compound, symmetry, method, computed bandgap [eV]
PbGe4O9, "C2, no. 5", evGW0@PBEsol, 5.47